compound & symmetry & case & method & mean electron mass [m_e] \\
\hline
BiSbSe$_2$Te & R3m & - & PBE+D3(BJ) & 0.18 \\
BiScO3 & R3c & -0.5% biaxial strain in the (0001) plane & DFT-PBE & 0.72 \\